crystal  symmetry  case  theory  result
wurtzite AlN  -  O_N-V_N complex, charge +1, spin 1/2, about Cs symmetry, nucleus: Al with 2 N at 1.88 Å and 1 O at 1.99 Å, with the most spin  HSE06  ²⁷Al CQ 15.5 MHz; EFG asymmetry parameter η 0.01; ∫(ρ↑ − ρ↓) dV over the atom's Voronoi cell 0.229 electrons; Ns↑ − Ns↓ in the atom's PAW sphere 0.044 electrons; p-projected spin magnetization within the atom's PAW sphere 0.047 electrons; d-projected spin magnetization within the atom's PAW sphere 0.006 electrons
α-Al2O3  R-3c  La on Al's site, charge +2, spin 1, about C1 symmetry, nucleus: Al with 5 O at 1.78 to 2.01 Å, 2.25 Å from the atom with the most spin, mean of 2 alike  PBEsol on HSE06 geometries  ²⁷Al CQ -7.87 MHz; ∫(ρ↑ − ρ↓) dV over the atom's Voronoi cell -0.001 electrons